First-principles data

interstitial H near the interface of SiO2 on relaxed Si0.25Ge0.75(001), 8.7 Å into the Si0.25Ge0.75 from interface 1, bonded to 1 Ge + 1 Si at charge +1, bonded to 1 Si at charge -1 by HSE06 (remark: one site in one model; a metastable level; its depth differs with its charge; this method missed its lab check; includes rebonding) -> vertical level above valence band of Si0.25Ge0.75 (charge +1 to 0) 0.76 eV, relaxation energy after the vertical transition (charge +1 to 0) 0.12 eV, vertical level above valence band of Si0.25Ge0.75 (charge 0 to +1) 0.50 eV, relaxation energy after the vertical transition (charge 0 to +1) 0.13 eV, mass-weighted displacement ΔQ between the charge states (+1/0) 8.8 amu^½ Å